Simulation summary

When a neutral W vacancy in 2H-WS2 (P63/mmc) (24-atom cell) is calculated with r²SCAN+D3(BJ), the average outward displacement of the defect's nearest neighbors is 0.019 Å and the largest host-atom relaxation distance is 0.095 Å. When a neutral Bi vacancy in BiF5 (I4/m) (24-atom cell) is calculated with PBE+D3(BJ), the average outward displacement of the defect's nearest neighbors is -0.395 Å and the largest host-atom relaxation distance is 2.225 Å. We ran DFT (PBE) on a neutral Se vacancy in Pb4SeS3 (Pm-3m) (32-atom cell) and found that its average outward displacement of the defect's nearest neighbors is -0.041 Å and its largest host-atom relaxation distance is 0.041 Å. We ran r2SCAN meta-GGA on a neutral vacancy on the Rb sublattice (8-fold site) in Rb3TaO8 (#121) (24 atoms per supercell) and found that its average outward displacement of the defect's nearest neighbors is 0.048 Å and its largest host-atom relaxation distance is 0.183 Å.